First-principles data

According to MACE-MPA-0 (machine-learned potential), a (100)-oriented surface of tetragonal GaPO₄ (gallium(III) phosphate) (I-4) (film 4.9 angstroms in thickness) has a surface energy of 0.8 J/m2.

At the RPBE level, a (100)-oriented surface of orthorhombic ordered InTe₀.₅S₀.₅ (Pmn2₁) (film 6.3 angstroms in thickness) (remark: doubtful: it includes the strain energy of another functional's geometry) shows a surface energy of 0.3 J/m2.

At the MACE-MPA-0 (machine-learned potential) level, a (101)-oriented surface of tetragonal Hf₂Ge (I4/mcm) (film 6.2 angstroms in thickness) shows a surface energy of 1.8 J/m2.

At the PET-OMat-S (machine-learned potential) level, a (11-20)-oriented surface of rhombohedral Ga₂Al₃As₄Sb (R3m) (film 4.1 angstroms in thickness) shows a surface energy of 0.5 J/m2.

Experimentally, GaAs (zinc-blende, F-43m) has a surface energy of 0.86 J/m² ((110) face). According to PBE+D4, a (11-20)-oriented surface of WZ gallium monoarsenide (film 6.0 angstroms in thickness) (remark: doubtful: it includes the strain energy of another functional's geometry) has a surface energy of 0.8 J/m2.

According to r2SCAN+rVV10, a (110)-oriented surface of full-Heusler LiPd₂Ge (film 10.6 angstroms in thickness) (remark: doubtful: it includes the strain energy of another functional's geometry) has a surface energy of 1.1 J/m2.

At the MACE-MPA-0 (machine-learned potential) level, the (11-20) surface of LuScPCl (R3m) (5.7 Å film) shows a surface energy of 0.9 J/m2.

According to optB88-vdW, the (100) surface of CoNiSi4 (C2/m) (12.4 Å film) (remark: doubtful: it includes the strain energy of another functional's geometry) has a surface energy of 1.4 J/m2.